First-principles data

- Cd3Pd2 (P-3m1, No. 164): DFT-PBEsol volume 19.1 Å³/atom